DFT results

Task: estimate the rev-vdW-DF2//r2SCAN+rVV10 result for the reaction Al(OiPr)* + 2 F* → Al vacancy + AlF2(OiPr)(g) at a top Al atom (originally bonded to 3 F and 3 O) on fluorinated α-Al2O3(0001), with 10.2 F per nm² (in a rebuilt form of the surface, 1.37 nm² cell) (remark: not checked against measurements; the surface has many rebuilt forms, and lower ones may exist).
Answer: etch product desorption energy 5.18 eV

Task: estimate the HSE06 result for a Ga vacancy with added H near the interface of amorphous HfO2 on amorphous InGaZnO4 (1.0 Å into the amorphous InGaZnO4 from interface 1) (remark: one site in one model; the glass itself may hold the carrier; the defect moves or rebonds away from this site; includes a wider rearrangement of the stack; this method missed its lab check).
Answer: (0/-2) charge transition level above the VBM of amorphous InGaZnO$_{4}$ 2.36 eV

Q: What does rev-vdW-DF2 give for the band of the Si-O stretch of OH bonded to Si (mixed with the bend of CH bonded to two C and Hf; the lower in wavenumber of 2 such; 2 modes per cell) at the reacting site after the step O-H* + HfCp(NMe2)3 → O-Hf(C5H5)(NMe2)2* + HNMe2 on (101)-oriented alpha-cristobalite SiO$_{2}$ with 4.9 Q3 Si-OH surface sites per nm² (supercell cross-section 1.6 nm²) (remark: not checked against measurements; the product may have lower forms)?
A: The infrared band strength per cell for out-of-plane polarisation is 54 km/mol.

Q: What does RPBE-D3//r2SCAN+rVV10 give for InMe3 adsorbed on GaN(0001), with three Cl for every four top Ga atoms (0.95 intact molecules per nm²) (remark: not checked against measurements; partly dissociated, with a bond stretched by over 18%; the slab has an unscreened polarization field; a bond of the surface opens)?
A: The E$_{slab}$+ads − E$_{slab}$ − E$_{ads}$,free is -0.93 eV.

Task: estimate the r2SCAN+rVV10 result for RuO$_{4}$* on bixbyite Y$_{2}$O$_{3}$(111) fluorinated with 3.1 bridging F per nm² (0.52 intact molecules per nm²).
Answer: adsorbate charge state from Bader charge analysis (net charge, electron gain negative) -0.32 e and adsorption-induced vacuum level shift 0.27 eV

Q: What does DD-RSH-CAM give for a B dopant on a Si site (BSi) in 3C-carborundum (space group F$\bar{4}$3m) (remark: this method missed its lab check on levels)?
A: The ZPL of the conduction-band-to-defect transition (initial charge state 0) is 1.90 eV, the E$_{rel}$ (e⁻ capture at q = 0) is 0.94 eV, the mean energy of the phonons coupled to electron capture by a center of charge 0 is 61 meV, the lower bound on the Huang–Rhys factor S for electron capture in charge state 0 is 15.5, the classical electron capture barrier ΔE$_{b}$ (initial charge 0) is 0.24 eV and the peak photon energy emitted if electron capture by the 0 charge state is radiative is 0.95 eV.

Q: What does r2SCAN give for an O atom (bonded to 1 Ga and 3 Zn; 3.15 Å from the defect) at an O vacancy (charge 0; the missing O was bonded to 4 Zn; nearest metals Zn at 1.6 Å, Zn at 1.7 Å, Zn at 1.9 Å, Zn at 2.4 Å and Zn at 3.1 Å) in amorphous Ga-Zn oxide (Ga:Zn = 1:5) (remark: such values missed their lab check; a learned potential made the glass; the sign means little, as η is near 1)?
A: The NQCC C_Q for ¹⁷O is -2.43 MHz and the asymmetry η$_{Q}$ of the quadrupole coupling tensor is 0.91.

Q: What does LAK on r2SCAN geometries give for an O atom (bonded to 2 Ga and 1 Zn; 3.03 Å from the defect) at an O vacancy holding one H (charge +1; as H on metal; the missing O was bonded to 4 Zn; nearest metals Zn at 2.0 Å, Zn at 2.0 Å, Zn at 2.9 Å, Zn at 2.9 Å and Zn at 3.3 Å) in amorphous multicomponent oxide with In, Ga and Zn cations in a mole ratio of 1:3:6 (remark: such values missed their lab check; a learned potential made the glass)?
A: The NQCC C_Q for ¹⁷O is 5.35 MHz.